compound & space group & functional & polycrystalline shear modulus in the Voigt-Reuss-Hill approximation [GPa] & aggregate Young's modulus Y (VRH) [GPa] & elastic modulus C$_{11}$ [GPa] & elastic modulus C$_{12}$ [GPa] & elastic modulus C$_{44}$ [GPa] & Hill-averaged Poisson ratio \\
\hline
NaH & Fm-3m & PBE & 19.61 & 46.09 & 44.76 & 13.07 & 22.62 & 0.175 \\